Calculated properties

DFT-r2SCAN run on BaPd4CuSb2 (space group R-3m) finished: partial DOS of Ba 5d states at E_F per eV and Ba atom = 0.48, partial DOS of Pd 4d states at E_F per eV and Pd atom = 0.43, partial DOS of Cu 3d states at E_F per eV and Cu atom = 0.20, partial DOS of Sb 5s states at E_F per eV and Sb atom = 0.060, partial DOS of Sb 5p states at E_F per eV and Sb atom = 0.84
DFT-r2SCAN run on BiAg5Ba6 (space group Immm, no. 71) finished: partial DOS of Ba 5d states at E_F per eV and Ba atom = 1.02, partial DOS of Ag 4d states at E_F per eV and Ag atom = 0.028, partial DOS of Bi 6s states at E_F per eV and Bi atom = 0.023, partial DOS of Bi 6p states at E_F per eV and Bi atom = 0.28
r²SCAN+rVV10 run on CoFrS2 (space group Immm, no. 71) finished: partial DOS of Co 3d states at E_F per eV and Co atom = 0.70, partial DOS of S 3p states at E_F per eV and S atom = 0.16
DFT-r2SCAN run on IrRhCa2O6 (space group C2/m, no. 12) finished: partial DOS of Ca 3d states at E_F per eV and Ca atom = 0.012, partial DOS of Rh 4d states at E_F per eV and Rh atom = 0.92, partial DOS of Ir 5d states at E_F per eV and Ir atom = 0.34, partial DOS of O 2p states at E_F per eV and O atom = 0.16
DFT-r2SCAN run on Zn3RhSc4 (space group P4/mmm, no. 123) finished: partial DOS of Sc 3d states at E_F per eV and Sc atom = 0.92, partial DOS of Rh 4d states at E_F per eV and Rh atom = 0.49, partial DOS of Zn 3d states at E_F per eV and Zn atom = 0.019
DFT-r2SCAN run on ZnPd2Sc4 (space group R-3m, no. 166) finished: partial DOS of Sc 3d states at E_F per eV and Sc atom = 0.74, partial DOS of Pd 4d states at E_F per eV and Pd atom = 0.098, partial DOS of Zn 3d states at E_F per eV and Zn atom = 0.017
DFT-r2SCAN run on L12 In3Sc finished: partial DOS of Sc 3d states at E_F per eV and Sc atom = 0.72, partial DOS of In 5s states at E_F per eV and In atom = 0.16, partial DOS of In 5p states at E_F per eV and In atom = 0.26
r²SCAN+rVV10 run on Pd2BaSb2 (space group P2_1/m, no. 11) finished: partial DOS of Ba 5d states at E_F per eV and Ba atom = 0.43, partial DOS of Pd 4d states at E_F per eV and Pd atom = 0.32, partial DOS of Sb 5s states at E_F per eV and Sb atom = 0.046, partial DOS of Sb 5p states at E_F per eV and Sb atom = 0.53
DFT-r2SCAN run on InHfRh2 (space group I4/mmm, no. 139) finished: partial DOS of Rh 4d states at E_F per eV and Rh atom = 0.24, partial DOS of Hf 5d states at E_F per eV and Hf atom = 0.32, partial DOS of In 5s states at E_F per eV and In atom = 0.014, partial DOS of In 5p states at E_F per eV and In atom = 0.22
DFT-r2SCAN run on ZnAg3Ba (space group P6_3/mmc, no. 194) finished: partial DOS of Ba 5d states at E_F per eV and Ba atom = 0.65, partial DOS of Ag 4d states at E_F per eV and Ag atom = 0.031, partial DOS of Zn 3d states at E_F per eV and Zn atom = 0.008
r²SCAN+rVV10 run on SnY6Te2Se3 (space group C2/m, no. 12) finished: partial DOS of Y 4d states at E_F per eV and Y atom = 0.64, partial DOS of Sn 5s states at E_F per eV and Sn atom = 0.004, partial DOS of Sn 5p states at E_F per eV and Sn atom = 0.16, partial DOS of Te 5s states at E_F per eV and Te atom = 0.005, partial DOS of Te 5p states at E_F per eV and Te atom = 0.077, partial DOS of Se 4p states at E_F per eV and Se atom = 0.051
DFT-r2SCAN run on InAuSrBa (space group Amm2, no. 38) finished: partial DOS of Ba 5d states at E_F per eV and Ba atom = 0.76, partial DOS of Sr 4d states at E_F per eV and Sr atom = 0.62, partial DOS of Au 5d states at E_F per eV and Au atom = 0.064, partial DOS of In 5s states at E_F per eV and In atom = 0.022, partial DOS of In 5p states at E_F per eV and In atom = 1.09